{"formula": "InGaZnO4 (amorphous)", "case": "O atom (bonded to 1 In, 2 Ga and 1 Zn; 3.49 Å from the defect) at interstitial H (charge -1; as H on metal; nearest metals Zn at 1.6 Å, In at 2.0 Å, Zn at 2.5 Å, Zn at 2.5 Å and Ga at 3.0 Å)", "xc": "HSE06 on r2SCAN geometries", "remark": "such values missed their lab check; a learned potential made the glass; usually not the lowest form at this charge", "quadrupole coupling C_Q of ¹⁷O [MHz]": -3.52}
{"formula": "amorphous In-Ga-Zn oxide (In:Ga:Zn = 2:3:1)", "case": "O atom (bonded to 2 In and 1 Ga; 3.78 Å from the defect) at interstitial H (charge -1; as a hydroxyl; nearest metals Ga at 2.5 Å, Ga at 2.7 Å, In at 2.8 Å, In at 3.0 Å and Ga at 3.2 Å)", "xc": "DFT-r2SCAN", "remark": "such values missed their lab check; a learned potential made the glass; it may ionize in a larger cell; metals trap two of the electrons, and in HSE06 such forms are almost never as stable as charge +1", "quadrupole coupling C_Q of ¹⁷O [MHz]": 5.36, "field-gradient asymmetry η": 0.24}
{"formula": "amorphous In-Zn oxide (In:Zn = 1:2)", "case": "O atom (bonded to 2 In and 2 Zn at 2.05 to 2.20 Å), defect-free, quenched sample 2", "xc": "DFT-r2SCAN", "remark": "such values missed their lab check; a learned potential made the glass", "quadrupole coupling C_Q of ¹⁷O [MHz]": 2.97, "field-gradient asymmetry η": 0.45}
{"formula": "amorphous Ga-Zn oxide (Ga:Zn = 1:1)", "case": "O atom (bonded to 2 Ga and 1 Zn at 1.85 to 1.95 Å) (the lower in coupling of 2 such), defect-free, quenched sample 1", "xc": "HSE06 on r2SCAN geometries", "remark": "such values missed their lab check; a learned potential made the glass", "quadrupole coupling C_Q of ¹⁷O [MHz]": -3.22}
{"formula": "amorphous phase of In-Ga-Zn-O with 2:1:2 cation stoichiometry", "case": "O atom (bonded to 2 In and 1 Zn; 3.53 Å from the defect) at interstitial H (charge -1; as a hydroxyl; nearest metals Zn at 2.6 Å, In at 2.7 Å, In at 2.7 Å, In at 2.8 Å and Zn at 3.0 Å)", "xc": "HSE06 on r2SCAN geometries", "remark": "such values missed their lab check; a learned potential made the glass; metals trap two of the electrons, and in HSE06 such forms are almost never as stable as charge +1; includes a lasting rearrangement of the glass; the sign means little, as η is near 1", "quadrupole coupling C_Q of ¹⁷O [MHz]": -5.48}
{"formula": "amorphous In-Ga-Zn oxide (In:Ga:Zn = 2:1:3)", "case": "O atom (bonded to 1 In and 3 Zn; 3.33 Å from the defect) at an O vacancy holding one H (charge +1; as H on metal; the missing O was bonded to 1 In and 2 Zn; nearest metals Zn at 2.0 Å, Zn at 2.2 Å, In at 2.5 Å, Zn at 3.0 Å and In at 3.1 Å)", "xc": "HSE06 on r2SCAN geometries", "remark": "such values missed their lab check; a learned potential made the glass", "quadrupole coupling C_Q of ¹⁷O [MHz]": 2.00}
{"formula": "amorphous phase of In-Ga-Zn-O with 1:4:1 cation stoichiometry", "case": "O atom (bonded to 2 Ga and 1 Zn; 2.56 Å from the defect) at an O vacancy holding one H (charge -1; as H on metal; the missing O was bonded to 1 In and 2 Ga; nearest metals Ga at 1.4 Å, In at 1.9 Å, Ga at 2.1 Å, In at 3.4 Å and Ga at 3.5 Å)", "xc": "LAK on r2SCAN geometries", "remark": "such values missed their lab check; a learned potential made the glass; metals trap two of the electrons, and in HSE06 such forms are almost never as stable as charge +1; the sign means little, as η is near 1", "quadrupole coupling C_Q of ¹⁷O [MHz]": -3.79}
{"formula": "amorphous Ga2O3", "case": "O atom (bonded to 3 Ga; to 4 Ga without the defect; 2.63 Å from the defect) at an O vacancy (charge +2; the missing O was bonded to 3 Ga; nearest metals Ga at 2.1 Å, Ga at 2.4 Å, Ga at 3.0 Å, Ga at 3.2 Å and Ga at 3.5 Å)", "xc": "LAK on r2SCAN geometries", "remark": "such values missed their lab check; a learned potential made the glass; the structure isn't a minimum in HSE06; includes a lasting rearrangement of the glass", "quadrupole coupling C_Q of ¹⁷O [MHz]": 5.98}
{"formula": "amorphous In-Ga-O with In:Ga = 1:1", "case": "O atom (bonded to 1 In and 2 Ga; 3.15 Å from the defect) at interstitial H (charge +1; as a hydroxyl; nearest metals Ga at 2.4 Å, In at 2.7 Å, In at 2.8 Å, Ga at 3.1 Å and Ga at 3.3 Å)", "xc": "LAK on r2SCAN geometries", "remark": "such values missed their lab check; a learned potential made the glass", "quadrupole coupling C_Q of ¹⁷O [MHz]": 5.20}
{"formula": "amorphous phase of In-Ga-Zn-O with 1:3:6 cation stoichiometry", "case": "O atom (bonded to 1 Ga and 2 Zn at 1.88 to 1.96 Å), non-defective cell, melt-quench realization 3", "xc": "DFT-r2SCAN", "remark": "such values missed their lab check; a learned potential made the glass", "quadrupole coupling C_Q of ¹⁷O [MHz]": 2.28, "field-gradient asymmetry η": 0.86}
{"formula": "amorphous phase of In-Ga-Zn-O with 5:1:3 cation stoichiometry", "case": "O atom (bonded to 4 In; 2.65 Å from the defect) at interstitial H (charge +1; as a hydroxyl; nearest metals In at 2.5 Å, In at 2.5 Å, In at 3.0 Å, In at 3.0 Å and In at 3.0 Å)", "xc": "DFT-r2SCAN", "remark": "such values missed their lab check; a learned potential made the glass", "quadrupole coupling C_Q of ¹⁷O [MHz]": 3.01, "field-gradient asymmetry η": 0.56}
{"formula": "amorphous phase of In-Ga-Zn-O with 3:1:2 cation stoichiometry", "case": "O atom (bonded to 2 In and 1 Zn; to 4 In without the defect; 1.78 Å from the defect) at an O vacancy (charge +2; the missing O was bonded to 3 In and 1 Zn; nearest metals Zn at 1.9 Å, In at 1.9 Å, In at 2.6 Å, In at 2.9 Å and In at 3.0 Å)", "xc": "HSE06 on r2SCAN geometries", "remark": "such values missed their lab check; a learned potential made the glass", "quadrupole coupling C_Q of ¹⁷O [MHz]": -3.50}
{"formula": "amorphous In-Ga-Zn oxide (In:Ga:Zn = 4:2:3)", "case": "O atom (bonded to 2 Ga and 1 Zn; 2.85 Å from the defect) at an O vacancy holding one H (charge -1; as H on metal; the missing O was bonded to 2 In and 1 Ga; nearest metals In at 1.9 Å, In at 2.1 Å, Ga at 2.9 Å, In at 3.1 Å and Ga at 3.2 Å)", "xc": "HSE06 on r2SCAN geometries", "remark": "such values missed their lab check; a learned potential made the glass; it may ionize in a larger cell; metals trap two of the electrons, and in HSE06 such forms are almost never as stable as charge +1; includes a lasting rearrangement of the glass", "quadrupole coupling C_Q of ¹⁷O [MHz]": 5.55}
{"formula": "amorphous In-Ga-O with In:Ga = 3:1", "case": "O atom (bonded to 4 In; 2.54 Å from the defect) at an O vacancy holding two H (charge 0; as two H on metals; the missing O was bonded to 3 In; nearest metals In at 1.9 Å, In at 2.1 Å, In at 2.1 Å, In at 3.7 Å and In at 3.7 Å)", "xc": "HSE06 on r2SCAN geometries", "remark": "such values missed their lab check; a learned potential made the glass", "quadrupole coupling C_Q of ¹⁷O [MHz]": 2.94}
{"formula": "amorphous In-Ga oxide (In:Ga = 1:2)", "case": "O atom (bonded to 2 In and 2 Ga; 3.89 Å from the defect) at interstitial H (charge -1; as a hydroxyl; nearest metals In at 2.6 Å, In at 2.7 Å, Ga at 2.9 Å, Ga at 3.0 Å and Ga at 3.2 Å)", "xc": "LAK on r2SCAN geometries", "remark": "such values missed their lab check; a learned potential made the glass; metals trap two of the electrons, and in HSE06 such forms are almost never as stable as charge +1; includes a lasting rearrangement of the glass", "quadrupole coupling C_Q of ¹⁷O [MHz]": -2.69}
{"formula": "amorphous In-Zn-O with In:Zn = 1:5", "case": "O atom (bonded to 4 Zn at 1.99 to 2.12 Å), non-defective cell, melt-quench realization 1", "xc": "r2SCAN with semicore states", "remark": "such values missed their lab check; a learned potential made the glass", "quadrupole coupling C_Q of ¹⁷O [MHz]": -2.27}
{"formula": "amorphous phase of In-Ga-Zn-O with 1:1:2 cation stoichiometry", "case": "O atom (bonded to 2 In and 2 Zn; 2.94 Å from the defect) at an O vacancy holding two H (charge 0; as two H on metals; the missing O was bonded to 1 In, 1 Ga and 2 Zn; nearest metals In at 1.9 Å, Zn at 2.4 Å, Zn at 2.4 Å, Ga at 2.7 Å and Zn at 3.4 Å)", "xc": "LAK on r2SCAN geometries", "remark": "such values missed their lab check; a learned potential made the glass; includes a lasting rearrangement of the glass; the sign means little, as η is near 1", "quadrupole coupling C_Q of ¹⁷O [MHz]": 1.16}
{"formula": "amorphous In-Ga-Zn oxide (In:Ga:Zn = 3:2:1)", "case": "O atom (bonded to 3 In; 3.13 Å from the defect) at an O vacancy holding one H (charge -1; as H on metal; the missing O was bonded to 2 In, 1 Ga and 1 Zn; nearest metals Ga at 2.1 Å, In at 2.1 Å, Zn at 2.4 Å, In at 2.5 Å and In at 3.6 Å)", "xc": "LAK on r2SCAN geometries", "remark": "such values missed their lab check; a learned potential made the glass; metals trap two of the electrons, and in HSE06 such forms are almost never as stable as charge +1; includes a lasting rearrangement of the glass", "quadrupole coupling C_Q of ¹⁷O [MHz]": 4.07}
{"formula": "amorphous phase of In-Ga-Zn-O with 1:1:4 cation stoichiometry", "case": "O atom (bonded to 4 Zn; 3.03 Å from the defect) at an O vacancy holding two H (charge +2; as one H on metal and a hydroxyl; the missing O was bonded to 1 In and 3 Zn; nearest metals Zn at 1.9 Å, Zn at 2.0 Å, Zn at 2.4 Å, In at 2.6 Å and Ga at 3.1 Å)", "xc": "HSE06 on r2SCAN geometries", "remark": "such values missed their lab check; a learned potential made the glass", "quadrupole coupling C_Q of ¹⁷O [MHz]": -1.96}
{"formula": "amorphous Ga-Zn-O with Ga:Zn = 5:1", "case": "O atom (bonded to 2 Ga and 1 Zn; 3.78 Å from the defect) at interstitial H (charge +1; as a hydroxyl; nearest metals Ga at 2.5 Å, Ga at 2.5 Å, Zn at 2.6 Å, Zn at 2.9 Å and Ga at 3.1 Å)", "xc": "LAK on r2SCAN geometries", "remark": "such values missed their lab check; a learned potential made the glass", "quadrupole coupling C_Q of ¹⁷O [MHz]": 5.11}
{"formula": "amorphous phase of In-Ga-Zn-O with 10:1:1 cation stoichiometry", "case": "O atom (bonded to 4 In; 3.51 Å from the defect) at interstitial H (charge -1; as H on metal; nearest metals In at 1.9 Å, In at 2.2 Å, In at 2.5 Å, In at 3.4 Å and In at 3.6 Å)", "xc": "DFT-r2SCAN", "remark": "such values missed their lab check; a learned potential made the glass; usually not the lowest form at this charge; includes a lasting rearrangement of the glass", "quadrupole coupling C_Q of ¹⁷O [MHz]": 3.12, "field-gradient asymmetry η": 0.29}
{"formula": "amorphous Ga-Zn-O with Ga:Zn = 1:2", "case": "O atom (bonded to 2 Ga and 1 Zn; 3.87 Å from the defect) at an O vacancy holding two H (charge +2; as one H on metal and a hydroxyl; the missing O was bonded to 2 Ga and 1 Zn; nearest metals Ga at 1.8 Å, Ga at 1.9 Å, Zn at 2.3 Å, Zn at 2.7 Å and Zn at 3.6 Å)", "xc": "LAK on r2SCAN geometries", "remark": "such values missed their lab check; a learned potential made the glass", "quadrupole coupling C_Q of ¹⁷O [MHz]": 5.19}
{"formula": "amorphous phase of In-Ga-Zn-O with 2:1:1 cation stoichiometry", "case": "O atom (bonded to 3 In and 1 Zn; 4.00 Å from the defect) at interstitial H (charge +1; as a hydroxyl; nearest metals Zn at 2.4 Å, Ga at 2.5 Å, In at 2.6 Å, In at 2.7 Å and In at 2.7 Å)", "xc": "HSE06 on r2SCAN geometries", "remark": "such values missed their lab check; a learned potential made the glass", "quadrupole coupling C_Q of ¹⁷O [MHz]": 2.09}
{"formula": "amorphous phase of In-Ga-Zn-O with 5:1:6 cation stoichiometry", "case": "O atom (bonded to 1 In, 1 Ga and 2 Zn at 1.88 to 2.53 Å), non-defective cell, melt-quench realization 3", "xc": "LAK on r2SCAN geometries", "remark": "such values missed their lab check; a learned potential made the glass", "quadrupole coupling C_Q of ¹⁷O [MHz]": 3.09}
{"formula": "amorphous phase of In-Ga-Zn-O with 1:3:2 cation stoichiometry", "case": "O atom (bonded to 2 Ga and 1 Zn; 2.95 Å from the defect) at an O vacancy holding two H (charge 0; as two H on metals; the missing O was bonded to 2 Ga and 1 Zn; nearest metals Ga at 1.9 Å, Ga at 2.0 Å, Zn at 2.2 Å, Ga at 3.1 Å and Ga at 3.2 Å)", "xc": "DFT-r2SCAN", "remark": "such values missed their lab check; a learned potential made the glass", "quadrupole coupling C_Q of ¹⁷O [MHz]": 4.87, "field-gradient asymmetry η": 0.84}
{"formula": "amorphous In-Zn oxide (In:Zn = 1:3)", "case": "O atom (bonded to 1 In and 3 Zn; 3.47 Å from the defect) at an O vacancy (charge 0; the missing O was bonded to 2 In and 2 Zn; nearest metals Zn at 1.6 Å, In at 2.0 Å, Zn at 2.2 Å, In at 2.6 Å and Zn at 2.7 Å)", "xc": "DFT-r2SCAN", "remark": "such values missed their lab check; a learned potential made the glass; it may ionize in a larger cell", "quadrupole coupling C_Q of ¹⁷O [MHz]": -1.61, "field-gradient asymmetry η": 0.33}